Compound; System; Method; Remark; Result
In-Ga-Zn oxide (amorphous, 4:2:3 metal atomic ratio); "Zn atom (neighbours O at 1.93, 2.03, 2.31 and 2.31 Å; H at 1.61 Å; nearest metal In at 3.16 Å; 1.61 Å from the defect) at an O vacancy with one H 3.5 Å away (charge -1; as H on metal; the missing O was bonded to 3 In and 1 Zn; the metals nearest to the vacant site are In at 1.9 Å, In at 2.2 Å, In at 2.2 Å, In at 2.4 Å and Zn at 2.9 Å)"; r²SCAN ΔSCF; "not checked against measurements; a learned potential made the glass; it may ionize in a larger cell; metals trap two of the electrons, and in HSE06 such forms are almost never as stable as charge +1; without the cell's charged background, about 0.2 eV higher per unit of positive charge"; Zn 2p BE shift vs. mean Zn BE of the defect-free film -0.34 eV
alpha-Ta; diffusion of the Ag_Ta-V_Ta complex, path: the lowest for long-range travel; PBEsol; this method missed its lab check; "lowest principal value of the elastic dipole difference, saddle point minus orientation-averaged ground state (positive = expansive) -1.7 eV; intermediate principal component of the activation elastic dipole, saddle point minus orientation-averaged ground state (positive if it expands the crystal) 4.0 eV; maximum eigenvalue of the elastic dipole difference P_saddle − ⟨Pgs⟩, with ⟨ ⟩ the average over orientations (positive = expansive) 4.0 eV"
SiF2 adsorbed on the (110) facet of tetragonal-phase MoSi2 terminated by molybdenum and silicon; -; rev-vdW-DF2; this method missed its lab check; "E_ads (negative if bound) -2.12 eV; E_f [HF(g)/SiH4(g)/H2(g) reference] -3.21 eV"
densified vitreous SiO2; reaction Si-O + H2 → Si-H + H-O of one molecule with one Si-O bond, in the activated complex for reaction at Si in 4-fold O coordination, cleaving a typical 1.61 Å bond to O that links 2 Si at an angle of 142°; r²SCAN+rVV10; the glass is a bond-switching model; "net charge on the attacked Si by Bader partitioning 3.20 e; q_Bader(leaving O) -1.52 e; partial charge (Bader) on the attacking H of the molecule -0.61 e; net Bader charge on the transferring H 0.57 e"
ordinary Ge–Ge bond with 2 extra F atoms near the GeO2/Ge(001) interface, with the GeO2 nitrided; depth in Ge = 1.1 Å, relative to interface 2; HSE06; one site in one model; net magnetic moment (spin only) in charge state -2 0.00 Bohr magnetons
Ge; fluorine interstitial defect, at the measured lattice, charge -1, Td symmetry, atom: the defect's F, with 10 Ge as neighbours; RPBE; "the cell may be too small; may depend on the cell's size and k-points"; highest single-atom vibrational wavenumber with all other atoms frozen 204 cm-1
hexagonal wurtzite ZnO having Na on 8.33% of its cation sites and compensating vacancies on 4.17% of its O sites; zero stress, one Zn44Na4O46 special quasirandom structure (SQS); r²SCAN+rVV10; the same calculation in HSE06 missed its lab check; calculated band gap (counting any defect levels) 0.99 eV
bare Pt(111); "surface Pt atom (bonded to 9 Pt, and to Zn of the adsorbate; level with the adsorbate-free surface's top heavy atom; one of 3 alike) beside the adsorbed product of the step ZnEt2 → ZnEt* + Et*, coverage 0.94 per nm²"; r²SCAN on r²SCAN+rVV10 geometries; "the program warned about the relaxation's electronic state; the product may have lower forms"; "initial-state Bader charge of Pt (no core hole) -0.15 e; Q_Bader of Pt (final state, incl. core-hole charge) -0.08 e"